Task: estimate the r²SCAN result for Sr<sub>2</sub>RhSbO<sub>6</sub> (No. 14).
Answer: stiffness coefficient c<sub>44</sub> 76.0 GPa, stiffness coefficient c<sub>55</sub> 71.6 GPa, stiffness coefficient c<sub>66</sub> 82.0 GPa, stiffness coefficient c<sub>15</sub> -3.2 GPa, stiffness coefficient c<sub>25</sub> -6.6 GPa and stiffness coefficient c<sub>35</sub> 11.1 GPa

Task: estimate the HSE result for La<sub>3</sub>AgSnSe<sub>7</sub> (No. 173).
Answer: calculated E<sub>gap</sub> 2.22 eV